Calculated properties

InZr4Te8 (R-3m, No. 166) by r2SCAN+rVV10 -> elastic tensor component C11 76.3 GPa, elastic tensor component C12 15.2 GPa, elastic tensor component C13 7.9 GPa, elastic tensor component C33 26.6 GPa, elastic tensor component C44 16.6 GPa, elastic tensor component C14 -6.7 GPa
ordered Ba0.5Sr0.5In0.5Ga0.5 (Amm2, No. 38) by r2SCAN -> elastic tensor component C44 12.8 GPa, elastic tensor component C55 20.0 GPa, elastic tensor component C66 26.2 GPa
PrAg2Ge2 (I4/mmm, No. 139) by r2SCAN -> elastic tensor component C11 149 GPa, elastic tensor component C12 52.3 GPa, elastic tensor component C13 65.9 GPa, elastic tensor component C33 142 GPa, elastic tensor component C44 58.3 GPa, elastic tensor component C66 41.9 GPa
ordered In1.5Ga0.5O3 (R-3, No. 148) by r2SCAN -> elastic tensor component C15 19.0 GPa
BaCaSiO4 (P21/m, No. 11) by r2SCAN -> elastic tensor component C44 25.8 GPa, elastic tensor component C55 42.0 GPa, elastic tensor component C66 8.8 GPa, elastic tensor component C15 -32.1 GPa, elastic tensor component C25 -4.3 GPa, elastic tensor component C35 -0.4 GPa
ordered Sr0.5Ca0.5AlSi (P-3m1, No. 164) by r2SCAN -> elastic tensor component C11 151 GPa, elastic tensor component C12 52.7 GPa, elastic tensor component C13 20.3 GPa, elastic tensor component C33 75.8 GPa, elastic tensor component C44 37.7 GPa, elastic tensor component C14 0.2 GPa
MnIrP (Pnma) by r2SCAN -> elastic tensor component C11 235 GPa, elastic tensor component C12 105 GPa, elastic tensor component C13 139 GPa, elastic tensor component C22 210 GPa, elastic tensor component C23 143 GPa, elastic tensor component C33 337 GPa
La2TiVN5 (Cmc21) by r2SCAN -> elastic tensor component C44 74.1 GPa, elastic tensor component C55 54.3 GPa, elastic tensor component C66 82.1 GPa